Calculated properties

Formula & Symmetry & Method & Result \\
\hline
Y3Rh7Zn2 & R-3m & r²SCAN & Y 4d electron count per atom (filled states) 2.0; centre of gravity of the occupied Y 4d states with respect to the Fermi energy -2.60 eV; Rh 4d electron count per atom (filled states) 8.4; centre of gravity of the occupied Rh 4d states with respect to the Fermi energy -2.61 eV; Zn 3d electron count per atom (filled states) 9.9; centre of gravity of the occupied Zn 3d states with respect to the Fermi energy -7.34 eV \\
CsTl2InCl6 & No. 148 & r²SCAN+rVV10 & Cs 5p electron count per atom (filled states) 6.0; band center ε_5p − E_VBM of occupied Cs states -6.42 eV; Tl 6s electron count per atom (filled states) 1.9; band center ε_6s − E_VBM of occupied Tl states -2.84 eV; Tl 6p electron count per atom (filled states) 0.7; In 5s electron count per atom (filled states) 0.8 \\
Nb4V2In3C3 & No. 15 & r²SCAN & In 5p electron count per atom (filled states) 2.2; centre of gravity of the occupied In 5p states with respect to the Fermi energy -3.42 eV; C 2p electron count per atom (filled states) 3.2; centre of gravity of the occupied C 2p states with respect to the Fermi energy -4.68 eV \\
La2Ir2Cu & No. 15 & r²SCAN & Cu 3d electron count per atom (filled states) 9.7; centre of gravity of the occupied Cu 3d states with respect to the Fermi energy -2.82 eV \\
IrIn6Ge2 & No. 189 & r²SCAN & Ge 4s electron count per atom (filled states) 1.4; centre of gravity of the occupied Ge 4s states with respect to the Fermi energy -8.08 eV; Ge 4p electron count per atom (filled states) 2.8; centre of gravity of the occupied Ge 4p states with respect to the Fermi energy -3.04 eV \\
C14H14N2O2S2 & No. 2 & r²SCAN+rVV10 & N 2p electron count per atom (filled states) 3.7; band center ε_2p − E_VBM of occupied N states -6.04 eV; S 3p electron count per atom (filled states) 2.9; band center ε_3p − E_VBM of occupied S states -2.71 eV \\
Ba7Ga4Ge9 & No. 42 & r²SCAN & Ge 4s electron count per atom (filled states) 1.5; centre of gravity of the occupied Ge 4s states with respect to the Fermi energy -8.26 eV; Ge 4p electron count per atom (filled states) 3.3; centre of gravity of the occupied Ge 4p states with respect to the Fermi energy -2.47 eV \\
Rb2MnCl2F4 & No. 139 & r²SCAN+U & Rb 4p electron count per atom (filled states) 6.0; band center ε_4p − E_VBM of occupied Rb states -7.88 eV; Mn 3d electron count per atom (filled states) 4.7; band center ε_3d − E_VBM of occupied Mn states -3.68 eV; Cl 3p electron count per atom (filled states) 5.5; band center ε_3p − E_VBM of occupied Cl states -0.76 eV \\